Computed values

| Formula | Space group | Functional | Atomic volume [Å³ per atom] |
|---|---|---|---|
| monoclinic Po2Te | C2/m, #12 | DFT-r2SCAN | 37 |
| orthorhombic AgAsS | Pnma, #62 | DFT-HSE06 | 24 |